First-principles data

At the PET-MAD-S 1.6 (machine-learned potential) level, Y2CS in #166 shows a bulk modulus B_0 of 99 GPa.
At the rVV10 level, C10H6Al2F4N4 in C2/m shows a bulk modulus B_0 of 14 GPa.